zinc-blende indium phosphide, As_In, charge state 0, 1×10²⁰ defects per cm³ / r2SCAN + T-matrix and Boltzmann transport (remark: this method missed its lab check) / mean phonon-defect scattering rate (0.5 THz) 0.76 ns⁻¹ / mean phonon-defect scattering rate (1 THz) 27 ns⁻¹ / mean phonon-defect scattering rate (1.5 THz) 150 ns⁻¹ / mean phonon-defect scattering rate (2 THz) 52 ns⁻¹ / mean phonon-defect scattering rate (3 THz) 59 ns⁻¹
4H-silicon carbide, Arᵢ / G₀W₀@r2SCAN + r2SCAN relaxation energies (remark: the carriers may be the host's own; a lower state may be missing; the host's gap may be too narrow; not converged with the cell's size; not checked against measurements) / transition level above valence band (+2/+1) 1.47 eV / transition level above valence band (+1/0) 1.67 eV
isolated Ni⁰–Cu⁰ atom pair, lowest-energy state found, zero impact parameter, as a function of c.m. collision energy / scalar-relativistic Hartree-Fock (remark: not checked against measurements) / distance of closest approach (at 3 eV) 1.806 Å / distance of closest approach (at 10 eV) 1.505 Å / distance of closest approach (at 30 eV) 1.237 Å / distance of closest approach (at 100 eV) 0.971 Å / distance of closest approach (at 300 eV) 0.747 Å / distance of closest approach (at 1000 eV) 0.531 Å
amorphous 2:1:3 indium-gallium-zinc oxide, O atom (bonded to 2 In and 1 Zn; 3.09 Å from the defect) at interstitial H (charge -1; as H on metal; nearest metals Zn at 1.6 Å, Zn at 1.9 Å, Zn at 2.1 Å, Zn at 2.3 Å and Zn at 3.0 Å) / LAK on r2SCAN geometries (remark: such values missed their lab check; a learned potential made the glass; usually not the lowest form at this charge) / quadrupole coupling C_Q of ¹⁷O 3.78 MHz
surface reaction Al(CH₃)₃_ads → Al(CH₃)₂_ads + CH₃_ads on Mo(110) with a F precoverage of 10.7 × 10¹⁴ atoms/cm², slab area 1.12 × 10⁻¹⁴ cm² per cell / rev-vdW-DF2 (remark: this method missed its lab check on clean surfaces' barriers; the layer has a lower arrangement that the search missed; the saddle has no imaginary mode on a rigid slab; the layer rearranges into a higher form than its reference, and a lower one may exist) / energy of the transition state relative to the gas-phase reactant -1.37 eV
gas-phase reaction between MoOCl₃ and CH₃ yielding MoOCl₂ and CH₃Cl by abstraction / transition-state theory with Eckart tunneling on CCSD(T)//ωB97X-D3(BJ) (remark: not checked against measurements; its basis overbinds saddles with such heavy atoms, so the barrier is probably too low) / log10 of the rate constant in cm³ molecule⁻¹ s⁻¹ (100 °C, high-pressure limit) -18.6 / log10 of the rate constant in cm³ molecule⁻¹ s⁻¹ (200 °C, high-pressure limit) -17.4 / log10 of the rate constant in cm³ molecule⁻¹ s⁻¹ (300 °C, high-pressure limit) -16.7 / log10 of the rate constant in cm³ molecule⁻¹ s⁻¹ (400 °C, high-pressure limit) -16.1
isolated Ne⁰–Tl⁰ atom pair, lowest-energy state found, zero impact parameter, as a function of c.m. collision energy / scalar-relativistic PBE0 (remark: not checked against measurements) / distance of closest approach (at 300 eV) 0.764 Å / distance of closest approach (at 1000 eV) 0.537 Å / distance of closest approach (at 3000 eV) 0.3664 Å
amorphous indium-zinc oxide (1:1 In:Zn), O atom (bonded to 1 In and 3 Zn; 3.56 Å from the defect) at interstitial H (charge -1; as H on metal; nearest metals Zn at 1.6 Å, In at 1.9 Å, Zn at 2.4 Å, Zn at 2.7 Å and In at 2.8 Å) / r²SCAN (remark: such values missed their lab check; a learned potential made the glass; usually not the lowest form at this charge) / quadrupole coupling C_Q of ¹⁷O 3.32 MHz / field-gradient asymmetry η 0.61
am-InGaZnO₄, Ga atom (bonded to 4 O; 3.98 Å from the defect) at an O vacancy (charge 0; the missing O was bonded to 3 In and 1 Ga; nearest metals Ga at 1.8 Å, In at 2.0 Å, In at 2.3 Å, In at 2.6 Å and Ga at 3.6 Å) / LAK on r2SCAN geometries (remark: such values missed their lab check; a learned potential made the glass; it may ionize in a larger cell) / quadrupole coupling C_Q of ⁷¹Ga 15.0 MHz
bare TiN(100) surface, F atom (in C2F3O2; bonded to C; one of 3 alike) of reacted CF3COOH (split into C2F3O2 (on Ti) and H (on N)), surface concentration Γ = 0.86 nm⁻² / PBEsol ΔSCF on r2SCAN+rVV10 geometries (remark: not checked against measurements; other products may be lower; the hole is probably overscreened in this small cell; a charge-transfer final state, so the main line may lie higher) / core-level F 1s binding-energy shift (relative to F bonded to C in gaseous CF3COOH, after adding the adsorbate-free surface's work function) -2.70 eV
polar o-ZrO₂ with 3.12% of the cations replaced by Ca and 1.56% of the O sites left vacant as compensation, (001) epitaxial film, biaxial strain of -3%, alloy modelled by one Zr₃₁CaO₆₃ SQS, spatially uniform switching where the spacer layers turn polar and the polar layers turn into spacers / r2SCAN+rVV10 (remark: this method missed its lab check; real films switch at far lower fields) / intrinsic coercive field from the path's steepest slope (forward) 10.6 MV/cm / intrinsic coercive field from the path's steepest slope (backward) 7.4 MV/cm
reaction cyclo[CH₂CH₂CH₂CH₂CHCH]* → cyclo[CH₂CH₂CH₂CHCHCH]* + H* on Al-terminated Al₃Ti(110) / harmonic transition-state theory on RPBE//rev-vdW-DF2 / log10 of the reaction probability per collision from the gas (300 °C) -16.5
interstitial H at the Σ9 (221)[1-10] symmetric tilt grain boundary in fluorite CoSi2, preferred interstitial site, areal solute density 1/1.27 nm⁻² / r²SCAN (remark: not checked against measurements) / segregation energy from an interstitial site in bulk CoSi2 (negative if bound) -0.69 eV
amorphous SiCN:H dielectric whose H atomic fraction is 39% (represented by Si₃₆N₂₂C₂₈H₅₄), one triplet O2 molecule, at the bottleneck of one simulation cell, centered 2.02 Å from the nearest atom of the unperturbed glass, shortest guest–host contact O···H 2.09 Å / r2SCAN+rVV10 (remark: the glass is a bond-switching model; the search can miss sites where the gas takes an electron or reacts) / length of the hop over the barrier 8.6 Å / largest net move of an atom of the glass in the hop over the barrier 0.3 Å / barrier of that single hop from its shallower side (at coarser settings) 0.38 eV / barrier of that single hop from its deeper side (at coarser settings) 0.42 eV
ZrO₂:Y,V (3.12 and 3.12 cat%, respectively) in the monoclinic P21/c phase, σ = 0, single SQS configuration, Zr₃₀YVO₆₄ / r2SCAN+rVV10 / density 5.757 g/cm³ / effective polar phonon frequency 338 cm-1
fluorosilicate glass (SiOF) with 7% F (modelled as Si36F8O68), reaction Si-O + H2O → Si-OH + H-O of one molecule with one Si-O bond, at one 1.62 Å bond picked for a low transition state, with the attacked Si bonded to 1 F and 3 O, and the leaving O to 2 Si at an angle of 135° to the bond / r2SCAN on r2SCAN+rVV10 geometries (remark: the same calculation in r2SCAN+rVV10 missed its lab check on reaction energies; the glass is a bond-switching model) / reaction energy (from the free gas and the empty glass, negative if favourable) -0.19 eV
amorphous 3:1:2 indium-gallium-zinc oxide, O atom (of a hydroxyl; neighbours Zn at 1.97 Å (which has 5 O), In at 2.31 Å (5 O), In at 2.34 Å (5 O); H at 0.998 Å; 1.0 Å from the defect) at interstitial H (charge +1; as a hydroxyl; nearest metals Zn at 2.3 Å, Zn at 2.3 Å, In at 2.6 Å, In at 2.9 Å and In at 3.0 Å) / LAK on r2SCAN geometries (remark: such values missed their lab check; a learned potential made the glass; the sign means little, as η is near 1) / quadrupole coupling C_Q of ¹⁷O -4.78 MHz / field-gradient asymmetry η 1
additional Sr atom in organosilicate glass (SiCOH) with a 25% fraction of CH₂ bridging groups, charge state q = 0, lowest-energy site per supercell, averaged over supercells / PBEsol on r2SCAN geometries (remark: not checked against measurements; the glass is a bond-switching model) / solution energy (against bulk Sr) 0.05 eV / solution energy (against a free Sr atom) -1.76 eV
gaseous TeOCl2, name: dichlorooxotellurium / binary-encounter-Bethe (BEB) theory on Hartree-Fock orbitals with an ωB97M-V threshold (remark: not checked against measurements) / total electron-impact ionization cross section at 12 eV 0.155 Å² / total electron-impact ionization cross section at 15 eV 1.08 Å² / total electron-impact ionization cross section at 20 eV 3.70 Å² / total electron-impact ionization cross section at 30 eV 7.32 Å² / total electron-impact ionization cross section at 50 eV 10.4 Å² / total electron-impact ionization cross section at 70 eV 11.1 Å²
gas-phase reaction e + SOI₂ → SOI + I⁺ + 2e / CCSD(T)//ωB97X-D3(BJ) (remark: not checked against measurements) / thermochemical threshold energy at 0 K 11.26 eV
D022 VNi3 (I4/mmm), r2SCAN structure / r2SCAN + Boltzmann transport with a constant relaxation time (remark: this method missed its lab check on Hall coefficients for a constant mean free path; a component's sign depends on the scattering that is assumed) / ordinary weak-field Hall coefficient at 295 K (negative if electron-like) (field along a) 1.41 ×10⁻¹⁰ m³/C / ordinary weak-field Hall coefficient at 295 K (negative if electron-like) (field along c) 4.40 ×10⁻¹⁰ m³/C / ordinary weak-field Hall coefficient at 295 K (negative if electron-like) (averaged over directions) 2.40 ×10⁻¹⁰ m³/C
V_O with added H near the a-HfO₂/a-InGaZnO₄ interface, 1.9 Å from interface 1 on the amorphous HfO₂ side / HISS (remark: one site in one model; includes a wider rearrangement of the stack; a lower structure may be missing; the passivant doesn't stay bonded at the defect; not checked against measurements) / passivation reaction energy (negative if exothermic) exchanging atoms with H2 molecules (Fermi level at mid-gap of amorphous InGaZnO4) -3.30 eV
mono-Cl-terminated Si(111), one Cl per top-layer Si, etch step Cl2(g) → Cl (held as an anion, near the surface but with no covalent bond to it) + Cl (on its neighbour Si and the site's own Si), with the surface's Si-Si (the named bond) parted (the first reaction of Cl2 near the Si-Si back bond of (*Si)2SiCl2; once the site has reacted with 1 Cl2), periodic surface cell, 1.15 nm² in area / r2SCAN+rVV10 (remark: an adsorbed atom starts beneath the surface; includes the strain of a crowded layer) / zero-point correction to the activation barrier (from the adsorbed state) -0.01 eV / zero-point correction to the transition-state energy (relative to the separated reactants) 0.00 eV / zero-point correction to the adsorption energy before reaction 0.01 eV / zero-point correction to the reaction energy (from the separated reactants to the product) 0.01 eV
a-SiO₂ (4.1 OH/nm²), reaction [C6H4N3]* + HfCl4 → Cl* + [C6H4N3]HfCl3 at a full inhibitor layer of benzotriazole (bound by benzotriazole + OH* → C6H4N3* + H2O; 2.1 per nm²), supercell area 1.45 nm², p_gas = 10 Pa / transition-state theory on HSE06-D3(BJ)//r2SCAN+rVV10 (remark: not checked against measurements; an unconfirmed saddle; one patch of a glass that a learned potential made; the slab has a lower form; with estimated vibrations) / log10 of the net rate per site in s⁻¹, ignoring competing reactions (150 °C) -5.7 / log10 of the net rate per site in s⁻¹, ignoring competing reactions (250 °C) -3.8 / log10 of the net rate per site in s⁻¹, ignoring competing reactions (350 °C) -3.2